Computed values

Bi$_{3}$Ba$_{4}$LiO$_{12}$ (Im$\bar{3}$m, #229) / PBEsol / computed E$_{g}$ (direct) 0.536 eV
SnPbO$_{3}$ (R$\bar{3}$, #148), pressure: 6 GPa / OFR2 (remark: doubtful: it includes the strain energy of another functional's geometry) / ΔH relative to Fd$\bar{3}$m -103.1 meV per atom